Q: What does r2SCAN+rVV10 give for KTlAgBr5 (C2/c)?
A: The average volume of potassium atoms by Bader partitioning is 23.0 Å³, the average volume of thallium atoms by Bader partitioning is 25.0 Å³, the average volume of silver atoms by Bader partitioning is 21.2 Å³ and the average volume of bromine atoms by Bader partitioning is 39.5 Å³.

Q: What does r2SCAN give for ScRh6SiAs3 (P-6m2)?
A: The average volume of scandium atoms by Bader partitioning is 11.4 Å³, the average volume of rhodium atoms by Bader partitioning is 15.9 Å³, the average volume of silicon atoms by Bader partitioning is 9.6 Å³ and the average volume of arsenic atoms by Bader partitioning is 15.7 Å³.

Task: estimate the r2SCAN+rVV10 result for monoclinic KSrGeCl₅ (C2/c, monoclinic).
Answer: average volume of potassium atoms by Bader partitioning 21.9 Å³, average volume of strontium atoms by Bader partitioning 19.0 Å³, average volume of germanium atoms by Bader partitioning 19.3 Å³ and average volume of chlorine atoms by Bader partitioning 34.6 Å³

Task: estimate the r2SCAN+rVV10 result for CsNaPdAs2 (Cmcm).
Answer: average volume of cesium atoms by Bader partitioning 35.2 Å³, average volume of sodium atoms by Bader partitioning 10.5 Å³, average volume of palladium atoms by Bader partitioning 22.4 Å³ and average volume of arsenic atoms by Bader partitioning 32.6 Å³

Q: What does r2SCAN give for tetragonal Y₂Pd₂Pt₄B (I4/mmm, tetragonal)?
A: The average volume of yttrium atoms by Bader partitioning is 13.0 Å³, the average volume of palladium atoms by Bader partitioning is 17.2 Å³, the average volume of platinum atoms by Bader partitioning is 20.0 Å³ and the average volume of boron atoms by Bader partitioning is 5.9 Å³.

Task: estimate the r2SCAN+rVV10 result for monoclinic Tl₂Bi₂US₆ (C2/m, monoclinic).
Answer: average volume of thallium atoms by Bader partitioning 31.4 Å³, average volume of bismuth atoms by Bader partitioning 22.0 Å³, average volume of uranium atoms by Bader partitioning 19.8 Å³ and average volume of sulfur atoms by Bader partitioning 30.4 Å³

Task: estimate the r2SCAN+rVV10 result for C12H16N2O3 (P-1).
Answer: average volume of carbon atoms by Bader partitioning 9.2 Å³, average volume of hydrogen atoms by Bader partitioning 6.0 Å³, average volume of oxygen atoms by Bader partitioning 13.8 Å³ and average volume of nitrogen atoms by Bader partitioning 13.3 Å³

Task: estimate the r2SCAN+U result for monoclinic AgVF₅ (C2/c, monoclinic).
Answer: average volume of silver atoms by Bader partitioning 19.9 Å³, average volume of vanadium atoms by Bader partitioning 6.6 Å³ and average volume of fluorine atoms by Bader partitioning 15.0 Å³

Task: estimate the r2SCAN result for tetragonal Zr₂Ru₅B₂P (P4/mbm, tetragonal).
Answer: average volume of zirconium atoms by Bader partitioning 12.0 Å³, average volume of ruthenium atoms by Bader partitioning 15.3 Å³, average volume of boron atoms by Bader partitioning 7.8 Å³ and average volume of phosphorus atoms by Bader partitioning 13.7 Å³

Task: estimate the r2SCAN result for monoclinic Ca₃Ag₂Sn₄ (C2/m, monoclinic).
Answer: average volume of calcium atoms by Bader partitioning 15.5 Å³, average volume of silver atoms by Bader partitioning 23.7 Å³ and average volume of tin atoms by Bader partitioning 36.1 Å³

Task: estimate the r2SCAN result for orthorhombic TiCoPtCu (Pmmm, orthorhombic).
Answer: average volume of titanium atoms by Bader partitioning 9.0 Å³, average volume of cobalt atoms by Bader partitioning 12.5 Å³, average volume of platinum atoms by Bader partitioning 19.1 Å³ and average volume of copper atoms by Bader partitioning 11.5 Å³

Q: What does r2SCAN+U give for monoclinic Sr₇Mn₄O₁₃ (P2₁/c, monoclinic)?
A: The average volume of strontium atoms by Bader partitioning is 16.5 Å³, the average volume of manganese atoms by Bader partitioning is 9.5 Å³ and the average volume of oxygen atoms by Bader partitioning is 14.2 Å³.

Q: What does r2SCAN give for orthorhombic MgInGa₄ (Immm, orthorhombic)?
A: The average volume of magnesium atoms by Bader partitioning is 7.0 Å³, the average volume of indium atoms by Bader partitioning is 24.6 Å³ and the average volume of gallium atoms by Bader partitioning is 22.5 Å³.

Task: estimate the r2SCAN result for orthorhombic La₁₁Fe₄Ga₉ (Cmmm, orthorhombic).
Answer: average volume of lanthanum atoms by Bader partitioning 24.3 Å³, average volume of iron atoms by Bader partitioning 19.2 Å³ and average volume of gallium atoms by Bader partitioning 27.4 Å³

Q: What does r2SCAN+U+rVV10 give for Li2MoBr6 (R-3)?
A: The average volume of lithium atoms by Bader partitioning is 3.7 Å³, the average volume of molybdenum atoms by Bader partitioning is 13.7 Å³ and the average volume of bromine atoms by Bader partitioning is 34.7 Å³.

Q: What does r2SCAN+rVV10 give for C10H8Cl2Cu2N2 (P21/c)?
A: The average volume of nitrogen atoms by Bader partitioning is 13.0 Å³, the average volume of hydrogen atoms by Bader partitioning is 6.2 Å³, the average volume of copper atoms by Bader partitioning is 13.8 Å³, the average volume of carbon atoms by Bader partitioning is 10.1 Å³ and the average volume of chlorine atoms by Bader partitioning is 27.3 Å³.

Task: estimate the r2SCAN+rVV10 result for orthorhombic SbSF (Pnma, orthorhombic).
Answer: average volume of antimony atoms by Bader partitioning 19.0 Å³, average volume of sulfur atoms by Bader partitioning 25.0 Å³ and average volume of fluorine atoms by Bader partitioning 13.5 Å³

Q: What does r2SCAN give for tetragonal Ce₈Gd₂O₁₉ (P-4m2, tetragonal)?
A: The average volume of cerium atoms by Bader partitioning is 15.0 Å³, the average volume of gadolinium atoms by Bader partitioning is 16.3 Å³ and the average volume of oxygen atoms by Bader partitioning is 13.2 Å³.

Task: estimate the r2SCAN result for Y2Mn5B4 (Fmmm).
Answer: average volume of yttrium atoms by Bader partitioning 14.6 Å³, average volume of manganese atoms by Bader partitioning 12.3 Å³ and average volume of boron atoms by Bader partitioning 12.1 Å³

Task: estimate the r2SCAN+rVV10 result for cubic CeTe (Fm-3m, cubic).
Answer: average volume of cerium atoms by Bader partitioning 23.8 Å³ and average volume of tellurium atoms by Bader partitioning 41.9 Å³

Q: What does r2SCAN give for Ca4RhCu (C2/c)?
A: The average volume of calcium atoms by Bader partitioning is 19.1 Å³, the average volume of rhodium atoms by Bader partitioning is 41.6 Å³ and the average volume of copper atoms by Bader partitioning is 50.3 Å³.

Q: What does r2SCAN give for hexagonal MgPdAu (P6₃/mmc, hexagonal)?
A: The average volume of magnesium atoms by Bader partitioning is 5.4 Å³, the average volume of palladium atoms by Bader partitioning is 19.2 Å³ and the average volume of gold atoms by Bader partitioning is 24.7 Å³.

Task: estimate the r2SCAN result for monoclinic LaBi₃Ti₃O₁₂ (Pc, monoclinic).
Answer: average volume of lanthanum atoms by Bader partitioning 16.9 Å³, average volume of bismuth atoms by Bader partitioning 18.1 Å³, average volume of titanium atoms by Bader partitioning 7.0 Å³ and average volume of oxygen atoms by Bader partitioning 12.6 Å³

Task: estimate the r2SCAN result for orthorhombic Li₃MnN₂ (Cmcm, orthorhombic).
Answer: average volume of lithium atoms by Bader partitioning 3.3 Å³, average volume of manganese atoms by Bader partitioning 16.5 Å³ and average volume of nitrogen atoms by Bader partitioning 18.6 Å³

Task: estimate the r2SCAN result for tetragonal MgMo₂Ir₃ (P4/mmm, tetragonal).
Answer: average volume of magnesium atoms by Bader partitioning 5.0 Å³, average volume of molybdenum atoms by Bader partitioning 12.4 Å³ and average volume of iridium atoms by Bader partitioning 19.7 Å³

Task: estimate the r2SCAN result for cubic VCrCoSi (F-43m, cubic).
Answer: average volume of vanadium atoms by Bader partitioning 9.2 Å³, average volume of chromium atoms by Bader partitioning 10.7 Å³, average volume of cobalt atoms by Bader partitioning 12.1 Å³ and average volume of silicon atoms by Bader partitioning 13.0 Å³

Task: estimate the r2SCAN+rVV10 result for monoclinic C₁₁H₁₅Cl₆NO₃ (P2₁, monoclinic).
Answer: average volume of carbon atoms by Bader partitioning 7.1 Å³, average volume of hydrogen atoms by Bader partitioning 5.7 Å³, average volume of oxygen atoms by Bader partitioning 17.2 Å³, average volume of nitrogen atoms by Bader partitioning 13.6 Å³ and average volume of chlorine atoms by Bader partitioning 28.1 Å³

Task: estimate the r2SCAN+rVV10 result for triclinic C₁₅H₁₃MnN₂O₄ (P-1, triclinic).
Answer: average volume of nitrogen atoms by Bader partitioning 11.9 Å³, average volume of hydrogen atoms by Bader partitioning 6.2 Å³, average volume of manganese atoms by Bader partitioning 8.0 Å³, average volume of carbon atoms by Bader partitioning 10.1 Å³ and average volume of oxygen atoms by Bader partitioning 17.7 Å³

Q: What does r2SCAN+rVV10 give for Y8Sn3Te4Se (R-3m)?
A: The average volume of yttrium atoms by Bader partitioning is 17.2 Å³, the average volume of tin atoms by Bader partitioning is 41.5 Å³, the average volume of tellurium atoms by Bader partitioning is 41.7 Å³ and the average volume of selenium atoms by Bader partitioning is 34.7 Å³.

Q: What does r2SCAN give for monoclinic Ca₃La₂Sb₃O₁₄ (C2/m, monoclinic)?
A: The average volume of calcium atoms by Bader partitioning is 11.8 Å³, the average volume of lanthanum atoms by Bader partitioning is 18.2 Å³, the average volume of antimony atoms by Bader partitioning is 9.0 Å³ and the average volume of oxygen atoms by Bader partitioning is 14.5 Å³.

Q: What does r2SCAN give for rhombohedral K₄Pb₃O₈ (R-3m, rhombohedral)?
A: The average volume of potassium atoms by Bader partitioning is 20.1 Å³, the average volume of lead atoms by Bader partitioning is 15.3 Å³ and the average volume of oxygen atoms by Bader partitioning is 17.1 Å³.

Q: What does r2SCAN+rVV10 give for orthorhombic EuAg₂SnSe₄ (I222, orthorhombic)?
A: The average volume of silver atoms by Bader partitioning is 21.6 Å³, the average volume of europium atoms by Bader partitioning is 22.2 Å³, the average volume of tin atoms by Bader partitioning is 19.2 Å³ and the average volume of selenium atoms by Bader partitioning is 30.7 Å³.